DFT results

Formula  Symmetry  System  Method  Remark  Result
vanadium aluminium carbide MAX phase  P63/mmc  single ruthenium impurity atom  DFT (r2SCAN)  it replaces Al; with a chemical potential of -0.67 eV for the replaced atom  enthalpy of dissolution of the solute from its elemental form 0.05 eV
rhombohedral GaAlSb2  R3m  antimony self-interstitial (Sb_i)  r2SCAN+rVV10 with HSE06 band edges  -  zero-phonon transition energy for hole capture by the q = 0 defect 0.55 eV; Franck–Condon relaxation energy on hole trapping by the 0 charge state 0.56 eV